First-principles data

| formula | space group | theory | N(E) within ~0.4 eV of E_F [states/eV per atom] | near-E_F spin polarization [%] | largest local magnetic moment (spin contribution) [μ_B] | experiment |
|---|---|---|---|---|---|---|
| L12 PtFe3 | Pm-3m, no. 221 | WC | 1.176 | -44.87 | 2.724 | ordered moment = 2.7 μB (ordered fcc, for Fe) |